Computed values

compound	space group	system	theory	remark	result	expt.
SrGa2Al2(010) surface	Imm2	6.7 Å film	DFT-PBEsol	-	WF 3.92 eV	-
Sn2GeSSe5	Cm	-	r2SCAN+D3(BJ)	-	E_form -0.36 eV atom⁻¹	-
Li2AgAlN2	Pmn21	neutral Al interstitial, 24-atom cell, from the pure elements	MACE-MPA-0 (machine-learned potential)	-	formation enthalpy -1.04 eV	-
ferroelectric LiTaO3	-	-	DFT (LDA)	-	K0 141 GPa	bulk modulus = 126.36 GPa (trigonal, 298 K, Hill average of measured adiabatic single-crystal elastic constants)
TiNbSi4	F222	-	DFT-PBE	doubtful: it includes the strain energy of another functional's geometry	E_form -0.56 eV atom⁻¹	-
face-centered tetragonal In(001) surface	-	11.2 Å film	DFT-r2SCAN	doubtful	density of states within about 0.2 eV of the Fermi energy 0.478 states/eV per atom	-
Ga4P2AsSb(11-20) surface	R3m	6.0 Å film	DFT-PBEsol	-	nearest-neighbor distance averaged over all atoms 2.405 Å; separation of the film's two opposite outermost atomic planes 4.957 Å; minimum nearest-neighbour distance 2.319 Å	-
Na2H6SnO6	R-3	freestanding sheet, 1 layer	r2SCAN+D3(BJ)	-	VBM depth below vacuum 6.30 eV	-
In4SbAs3	P-43m	-	DFT-PBEsol	-	density 5.608 g cm⁻³; nearest-neighbor distance averaged over all atoms 2.672 Å; a-axis length 6.202 Å; average nearest-neighbor distance around As (CN = 4) 2.658 Å; average nearest-neighbor distance around Sb (CN = 4) 2.773 Å	-
Cu4Zn	I4/m	-	DFT-PBEsol	-	density of states within about 0.2 eV of the Fermi energy 0.295 states/eV per atom	-
CdHgSTe	R3m	Se substituting for Te, 1 in 7	PBE+D3(BJ)	-	calculated ε(lowest unoccupied) − ε(highest occupied) 0.000 eV	-
BaSrIn4As4	P-3m1	neutral As-site vacancy (V_{As}) (site 2 of 2), 30-atom cell, from the pure elements	DFT-PBE	doubtful	formation enthalpy 2.32 eV	-
marcasite-type RuTe2	Pnnm	(010) surface, 6.4 Å film	DFT-PBEsol	-	VBM depth below vacuum 4.79 eV	-
Ti2Nb2C3N	I4/mmm	-	PET-MAD-S 1.6 (machine-learned potential)	-	S-wave velocity of the polycrystalline material 5.266 km/s; ΘD (elastic) 788.1 K	-
AlGaN2	Pca21	-	DFT-PBE	-	volume 11.2 Å³ per atom	-
Sc3In2N5	R-3m	-	DFT (LDA)	-	a-axis length 3.204 Å; lattice constant c 38.49 Å	-
Cu	Fm-3m	(110) surface, 8.9 Å film	EAM (force field)	-	E_surf 1.48 J/m²	Cu (Fm-3m): mean surface energy = 1.67 J/m²
In6Ga2Se5S3	Pm	Br substituting for Se (site 1 of 5), 20% Br	PBE0	-	calculated widest DOS gap near the Fermi level EF 0.657 eV; calculated ε(lowest unoccupied) − ε(highest occupied) 0.000 eV	-
Hf2ZrSnTi4O16	C2	-	PBEsol+U	doubtful: it includes the strain energy of another functional's geometry	ΔH_mix relative to HfZrTi2O8 (I-4) and HfSnTi2O8 (I-4) -0.028 meV/atom	-
CoNiAl2	Pmm2	-	PET-OMat-S (machine-learned potential)	-	volume 12.4 Å³ per atom	-
1T-HfSe2	P-3m1	sheet, 1 layer	rev-vdW-DF2	doubtful: it includes the strain energy of another functional's geometry	E_form -1.33 eV atom⁻¹	-
TaMoS2Se2	P3m1	substitutional As on the S site (As_{S}) (next to 3 Mo), under -1.5% of biaxial strain in the (0001) plane, 1 in 8	PBE+D3(BJ)	-	substitutional energy 1.93 eV	-
ScInGeSiO7	P1	-	MACE-MPA-0 (machine-learned potential)	-	E_form -2.55 eV atom⁻¹	-
Na2MgSiO4	Pc	-	DFT-r2SCAN	-	average nearest-neighbor distance around Mg (CN = 4) 1.944 Å	-
Li4PH	I41/a	-	DFT-PBEsol	-	elastic constant C33 78.84 GPa; elastic constant C44 22.49 GPa; highest Gamma-point phonon wavenumber of the calculated cell 927.0 1/cm; Poisson's ratio (Voigt–Reuss–Hill average) 0.307; speed of sound (longitudinal, polycrystalline) 6.455 km/s; S-wave velocity of the polycrystalline material 3.406 km/s	-
GaAl2Sb3(010) surface	Imm2	13.2 Å film	DFT-PBE	-	nearest-neighbor distance averaged over all atoms 2.687 Å; separation of the film's two opposite outermost atomic planes 11.57 Å; minimum nearest-neighbour distance 2.669 Å	-
WPt3	I4/mmm	-	DFT-PBE	-	density of states within about 0.2 eV of the Fermi energy 0.716 states/eV per atom; average Fermi velocity 4.115 10⁵ m/s	-
VSn2PtS8	P2	sheet, 1 layer	PBE+D3(BJ)	doubtful: the cell's symmetry or starting geometry may have kept it from a lower structure	density of states within about 0.2 eV of the Fermi energy 0.279 states/eV per atom	-
TaCo3Al2	Pmma	-	DFT-PBE	-	volume 12.8 Å³ per atom	-
CdZnTe2(11-20) surface	P3m1	9.0 Å film	DFT-PBE	-	nearest-neighbor distance averaged over all atoms 2.676 Å; separation of the film's two opposite outermost atomic planes 7.453 Å; minimum nearest-neighbour distance 2.600 Å	-
NbSiC2	-	slab model of the (11-20) surface, about 8 Å thick, with Ta for the outermost Nb	DFT-PBEsol	-	total density of states (TDOS) at EF 0.242 states/eV per atom	-
Al4As3P	P-43m	-	DFT-PBEsol	-	directionally averaged hole effective mass (harmonic mean) 0.258 m_0; G_Hill 41.08 GPa; isotropic Young's modulus in the Voigt–Reuss–Hill (VRH) scheme 104.4 GPa; highest Gamma-point phonon wavenumber of the calculated cell 395.1 1/cm; ΔH_mix relative to AlAs (F-43m) and AlP (F-43m) 4.760 meV/atom; Poisson's ratio (Voigt–Reuss–Hill average) 0.271	-